DFT results

low-density amorphous InGaZnO₄ (4.75 g/cm³), Ga atom (bonded to 4 O at 1.83 to 1.90 Å) (the lower in coupling of 2 such), sample 3, generated by quenching, no defect introduced by LAK on r2SCAN geometries (remark: such values missed their lab check; a learned potential made the glass) => ⁷¹Ga C_Q -17.8 MHz
amorphous Ga2O3, Ga atom (bonded to 4 O; 3.32 Å from the defect) at interstitial H (charge -1; as H on metal; nearest metals Ga at 1.5 Å, Ga at 3.0 Å, Ga at 3.1 Å, Ga at 3.1 Å and Ga at 3.2 Å) by r²SCAN (remark: such values missed their lab check; a learned potential made the glass; usually not the lowest form at this charge) => ⁷¹Ga C_Q -13.9 MHz, asymmetry parameter of the nuclear quadrupole interaction 0.59